DFT results

crystal  case  theory  remark  ¹⁷O quadrupolar coupling constant C_Q [MHz]
low-density a-InGaZnO4 (ρ = 4.75 g/cm³)  O atom (bonded to 1 In, 1 Ga and 1 Zn at 1.79 to 2.11 Å), defect-free, quenched sample 5  r2SCAN with semicore states  such values missed their lab check; a learned potential made the glass  5.24